1. monoclinic HfO2, interstitial Fe atom (Fe_{i}), charge 0, spin 1, about C1 symmetry, nucleus: Hf with 7 O at 2.10 to 2.24 Å and 1 Fe at 2.73 Å, 2.73 Å from the atom with the most spin: PBEsol on HSE06 geometries (remark: hardly checked against measurements for such a metal; the orbital term is left out, and may be large; the isotropic part lacks core polarization) ¹⁷⁷Hf isotropic hyperfine parameter a_iso -1.86 MHz, ¹⁷⁷Hf anisotropic hyperfine parameter b (A∥ = a + 2b) -0.66 MHz